## NbPtCu, (11-20) film, about 9 Å thick
HSE06 results
calculated band gap: 0.00 eV

## alpha-Po(311), film 7.0 angstroms in thickness
HSE06 results
calculated band gap: 0.00 eV
measured: bulk Po (Pm-3m): band gap = 0 eV (metallic, no gap)